Within rev-vdW-DF2//r2SCAN+rVV10, the reaction Ru(chd)(CO)3 → Ru(chd)(CO)3* (between the inhibitors; Ru(chd)(CO)3 = tricarbonyl(1,3-cyclohexadiene)ruthenium) at a full inhibitor layer of 3-hexyne (bound by hexyne → C6H9* + ½ H2; 3.2 per nm²), less one molecule per cell, on bare ruthenium(0001) (1.57 nm² supercell) (remark: not checked against measurements; other bonds change too; the inhibitors move aside, over an unknown barrier) is found to have a reaction energy before product desorption, relative to the separated reactants of -2.08 eV.
Within r2SCAN+rVV10//rev-vdW-DF2, formation of cyclo[C(CHCH2)CHCHCHCH]* and H* from cyclo[C(CH2CH2)CHCHCHCH]* on the Mo(110) facet (remark: not checked against measurements) is found to have a reaction energy relative to isolated adsorbed species, without coadsorbate interactions of -0.99 eV.